Computed values

ordered In0.25Ga0.25Al0.5P0.25As0.75 (Amm2) | DFT-HSE06 (remark: doubtful: it includes the strain energy of another functional's geometry) | formation energy referenced to the Amm2 phases of Ga$_{2}$Al$_{2}$PAs$_{3}$ and In$_{2}$Al$_{2}$PAs$_{3}$ 23.08 meV per atom